Compound & Space group & Method & Result \\
\hline
tetragonal AlAu6Cu & I4/mmm, tetragonal & DFT (r2SCAN) & average QTAIM atomic volume of Cu 11.0 Å3; average QTAIM atomic volume of Au 19.0 Å3; average QTAIM atomic volume of Al 6.0 Å3 \\
Ba3LaTi4O12 & P4/mmm & r²SCAN+U & calculated electronic band gap 0.00 eV \\
monoclinic GeO2N & Pm, monoclinic & r²SCAN+rVV10 & elastic constant C11 37.5 GPa; elastic constant C12 4.1 GPa; elastic constant C13 9.4 GPa; elastic constant C22 238 GPa; elastic constant C23 7.2 GPa; elastic constant C33 16.8 GPa \\
triclinic C5H8N2O5 & P-1, triclinic & r²SCAN+rVV10 shifted to the HSE06 gap & refractive index in the long-wavelength limit 1.62; high-frequency dielectric constant 2.62; optical constant n at 589 nm 1.63; static electronic birefringence 0.183; Δn at 589 nm 0.191; V-number 57 \\
La5PdAg2 & Pbam & DFT (r2SCAN) & n(La 5d) per atom summed over filled states 2.3; occupied La 5d band centre relative to EF -1.39 eV; n(La 4f) per atom summed over filled states 0.1; occupied La 4f band centre relative to EF -1.42 eV; n(Pd 4d) per atom summed over filled states 9.1; occupied Pd 4d band centre relative to EF -3.64 eV \\
hexagonal GaNbScC & P-6m2, hexagonal & DFT (r2SCAN) & N_3d(EF) of Sc in states/(eV·Sc atom) 0.34; N_4d(EF) of Nb in states/(eV·Nb atom) 0.53; N_4s(EF) of Ga in states/(eV·Ga atom) 0.029; N_4p(EF) of Ga in states/(eV·Ga atom) 0.22; N_2p(EF) of C in states/(eV·C atom) 0.082 \\
orthorhombic ZnCaK2As2 & Ibam, orthorhombic & r²SCAN+rVV10 & n(As 4p) per atom summed over filled states 4.8; As 4p-band center vs. VBM (occupied states) -1.27 eV \\
monoclinic SnTiSe4 & P2/m, monoclinic & r²SCAN+rVV10 & electric field gradient (EFG) Vzz at titanium nuclei -1.04 ×10²¹ V/m²; Ti-site field-gradient asymmetry parameter 0.08; absolute value of eQV_zz/h at the titanium nucleus 6.18 MHz; maximum titanium nuclear quadrupole resonance (NQR) frequency 1.32 MHz; electric field gradient (EFG) Vzz at tin nuclei 5.17 ×10²¹ V/m²; Sn-site field-gradient asymmetry parameter 0.34 \\